## AgMnSe2 (silver manganese selenide) (P-3m1, trigonal), (11-20) face, 3.8 Å film
HSE12 results
net spin moment: 1.00 Bohr magnetons per atom

## TlMnCl3 (Pnma)
DFT-r2SCAN results
net spin moment: 1.00 Bohr magnetons per atom